DFT results

| Formula | Symmetry | Functional | Formation energy [eV/atom] |
|---|---|---|---|
| Bi2ZnTiO6 | #38 | HSE06+D3 | -1.75 |
| EuYON | P4/mmm | r²SCAN | -2.48 |